Calculated properties

crystal  symmetry  system  functional  quadrupolar coupling constant χ of oxygen-17 [MHz]  N↑ − N↓ in the atom's Voronoi cell [electrons]
monoclinic HfO2  P2_1/c  indium-zirconium pair (In_Hf–Zr_Hf), charge +1, spin 1, about C1 symmetry, nucleus: O with 1 Zr at 2.15 Å, 1 In at 2.20 Å and 1 Hf at 2.28 Å, with the most spin  r2SCAN on HSE06 geometries  -11.1  0.701